DFT results

Formula, Case, Method, Remark, Nuclear quadrupole coupling constant C_Q of ⁶⁷Zn [MHz], η (EFG)
"amorphous mixed oxide of indium, gallium and zinc in the atomic proportions 3:1:2", "Zn atom (bonded to 4 O; 3.24 Å from the defect) at interstitial H (charge -1; as H on metal; nearest metals Ga at 1.6 Å, Zn at 2.1 Å, In at 3.1 Å, Zn at 3.2 Å and In at 3.3 Å)", DFT-r2SCAN, such values missed their lab check; a learned potential made the glass; usually not the lowest form at this charge; includes a lasting rearrangement of the glass, 25.1, 0.26